DFT results

formula & case & functional & remark & σ_surf along the 7.55 Å cell vector (tension-positive convention) [N/m] & tension-positive surface stress at right angles to the cell's 7.55 Å side [N/m] & absolute in-plane shear surface stress parallel to the 7.55 Å cell edge [N/m] \\
\hline
8-cation-layer unsupported (100) slab of anatase TiO₂ (space group I41/amd) & 2×1 cell, with 4 H2O taken up on each face per 72 Å² cell & r²SCAN+rVV10 & not checked against measurements & 0.83 & 1.01 & 0.16 \\